compound, symmetry, case, functional, remark, result
Hf3AuN, Cmcm, -, r²SCAN, -, field gradient Vzz (Au) 35.6 ×10²¹ V/m²; field gradient's asymmetry (Au) 0.55; quadrupole coupling size (Au) 470 MHz; highest NQR line (Au) 247 MHz
orthorhombic CdP2(010) deposited on sillenite-type Bi12SiO20(100), -, -, r²SCAN+rVV10, -, work of separation 0.74 J/m²
La2Pt3Au4, Fmmm, Au-197 Moessbauer spectrometry, r²SCAN, -, quadrupole splitting (Au) -2.63 mm/s; field gradient Vzz (Au) -22.4 ×10²¹ V/m²; field gradient's asymmetry (Au) 0.82
rhombohedral Ge4As2Te7(0001)/cubic PbS(111) heterojunction, -, -, r²SCAN+rVV10 with HSE06 band edges, this method missed its lab check, conduction offset (film less substrate) -0.37 eV
NaBaCrCl6, P312, -, r²SCAN + SOC, -, "orbital moments (spins along [1 0 −0.02], Cr) -0.018 μB; orbital moments (spins along [120], Cr) -0.018 μB"
ScAgAu4, C2/m, -, r²SCAN, -, field gradient's asymmetry (Ag) 0.81
Pd6Pt2Sb, Immm, -, r²SCAN, -, field gradient Vzz (Pt) 3.65 ×10²¹ V/m²; field gradient's asymmetry (Pt) 0.82
MnRh3S4, P-43m, -, r²SCAN + SOC, -, magnetic anisotropy constant -0.83 MJ/m³; magnetic anisotropy energy -0.80 meV per magnetic atom
La2Cu2Ge, C2/m, -, r²SCAN, -, net moment 0.0 μB/atom
YTaIr2Al, I-4m2, -, r²SCAN, -, field gradient Vzz (Ir) -23.4 ×10²¹ V/m²; field gradient's asymmetry (Ir) 0.70; quadrupole coupling size (Ir) 462 MHz; highest NQR line (Ir) 249 MHz
Ba3AuAl4, Pmmn, Au-197 Moessbauer spectrometry, r²SCAN, -, quadrupole splitting (Au) -4.29 mm/s; field gradient Vzz (Au) -38.5 ×10²¹ V/m²; field gradient's asymmetry (Au) 0.57
Ca8PdAu2, C2/m, -, r²SCAN, -, field gradient Vzz (Au) -13.7 ×10²¹ V/m²; field gradient's asymmetry (Au) 0.53
K3Mn2GeCl9, P-3m1, -, r²SCAN + SOC, -, "orbital moments (spins along c, Mn) 0.005 μB; orbital moments (spins along a, Mn) 0.005 μB"
CaZrGeO5, P-1, "Sb_Ge, in the growth that favours it most", r²SCAN with HSE06 band edges, -, formation energy with Fermi level in mid gap 1.28 eV
Sc2Fe3Ru, P63/mmc, -, r²SCAN + SOC, -, magnetic anisotropy constant 0.099 MJ/m³; magnetic anisotropy energy 0.019 meV per magnetic atom; magnetic anisotropy field 0.31 T; magnetic hardness parameter 0.44; bound on the energy product 122 kJ/m³
"tetragonal ZnSnAs2(101)/tetragonal AgInS2(101) heterojunction, fit 2", -, -, r²SCAN+rVV10 with HSE06 band edges, this method missed its lab check, valence offset (film less substrate) 0.58 eV; conduction offset (film less substrate) -0.23 eV